First-principles data

CuMn4O8 in C2/m, #12 | r2SCAN+U | C46: 5.5 GPa
Mn2GeO4 in Imma | r2SCAN+U | C44: 58.2 GPa | C55: 63.1 GPa | C66: 55.7 GPa
Zr6ON2 in Pnnm, #58 | r²SCAN | C11: 288 GPa | C12: 107 GPa | C13: 89.5 GPa | C22: 310 GPa | C23: 88.1 GPa | C33: 310 GPa
Ag2In2GeSe6 in Cc | r2SCAN+rVV10 | C11: 60.2 GPa | C12: 28.3 GPa | C13: 18.1 GPa | C22: 50.6 GPa | C23: 25.4 GPa | C33: 60.3 GPa
Ba4CuAg3 in Pmm2, #25 | r²SCAN | C44: 14.5 GPa | C55: 12.4 GPa | C66: 11.9 GPa
Ta2PdSe6 in C2/m, #12 | r2SCAN+rVV10 | C11: 41.6 GPa | C12: 12.1 GPa | C13: 19.1 GPa | C22: 152 GPa | C23: 28.3 GPa | C33: 145 GPa
Ca4YMg5 in P4/mmm | r²SCAN | C11: 40.9 GPa | C12: 22.8 GPa | C13: 24.5 GPa | C33: 37.4 GPa | C44: 31.4 GPa | C66: 31.3 GPa
Sr8GaAl2 in C2/m, #12 | r²SCAN | C44: 18.7 GPa | C55: 9.5 GPa | C66: 18.4 GPa | C15: -4.6 GPa | C25: 0.6 GPa | C35: -0.5 GPa
Y4SnSbSe2 in P2/m, #10 | r2SCAN+rVV10 | C46: 19.6 GPa
Ba2Pd6AuB in R-3m, #166 | r²SCAN | C11: 132 GPa | C12: 66.2 GPa | C13: 73.8 GPa | C33: 133 GPa | C44: 36.3 GPa | C14: -11.8 GPa
C6H16N2O6P2Pb in C2/c, #15 | r2SCAN+rVV10 | C44: 9.3 GPa | C55: 13.9 GPa | C66: 5.4 GPa | C15: -13.6 GPa | C25: -2.4 GPa | C35: -2.1 GPa
Y6InSe3S2 in C2/m, #12 | r²SCAN | C11: 165 GPa | C12: 26.8 GPa | C13: 30.7 GPa | C22: 128 GPa | C23: 78.3 GPa | C33: 126 GPa
HfZr4N in C2/c | r²SCAN | C44: 72.7 GPa | C55: 60.9 GPa | C66: 55.7 GPa | C15: 4.0 GPa | C25: -1.9 GPa | C35: -1.8 GPa
CrRu3Al2 in Cmmm, #65 | r²SCAN | C11: 404 GPa | C12: 129 GPa | C13: 155 GPa | C22: 404 GPa | C23: 149 GPa | C33: 384 GPa
Ag2MnInSe4 in I-4 | r2SCAN+rVV10 | C16: -0.5 GPa
Zn(N3)2 in P21/c, #14 | r2SCAN+rVV10 | C44: 19.8 GPa | C55: 11.4 GPa | C66: 8.9 GPa | C15: 2.8 GPa | C25: 0.7 GPa | C35: 5.4 GPa
CuGeP2 in I-42d, #122 | r²SCAN | C11: 105 GPa | C12: 93.3 GPa | C13: 78.1 GPa | C33: 126 GPa | C44: 33.4 GPa | C66: 53.0 GPa
La2MgCu3 in P-3m1, #164 | r²SCAN (remark: elastically unstable) | C11: 57.9 GPa | C12: 73.2 GPa | C13: 37.6 GPa | C33: 80.8 GPa | C44: 18.4 GPa | C14: -9.8 GPa
Ti6NiRh in I4/mmm, #139 | r²SCAN | C11: 221 GPa | C12: 111 GPa | C13: 114 GPa | C33: 180 GPa | C44: 82.5 GPa | C66: 69.7 GPa
Y3GaS in Cmcm, #63 | r2SCAN+rVV10 | C44: 30.3 GPa | C55: 44.0 GPa | C66: 66.1 GPa
SrLaAuTeSe2 in Cmcm, #63 | r2SCAN+rVV10 (remark: elastically unstable) | C11: 101 GPa | C12: 30.3 GPa | C13: 13.9 GPa | C22: 55.4 GPa | C23: 25.6 GPa | C33: 73.2 GPa
Sr2Ca3Pd2 in C2/m | r²SCAN | C11: 32.5 GPa | C12: 24.2 GPa | C13: 15.1 GPa | C22: 50.7 GPa | C23: 20.5 GPa | C33: 36.6 GPa
Ag3PO4 in C2/c, #15 | r²SCAN | C46: 6.6 GPa
C10H10N4OS in P-1, #2 | r2SCAN+rVV10 | C24: 4.3 GPa | C25: -5.4 GPa | C26: -15.4 GPa | C34: 5.5 GPa | C35: 4.3 GPa | C36: 1.6 GPa